Computed values

At the r2SCAN level, monoclinic Nb2VW8 (space group C2/m) shows an elastic stiffness constant C44 of 108 GPa, an elastic stiffness constant C55 of 115 GPa, an elastic stiffness constant C66 of 109 GPa, an elastic stiffness constant C15 of -14.5 GPa, an elastic stiffness constant C25 of 1.4 GPa and an elastic stiffness constant C35 of 17.0 GPa.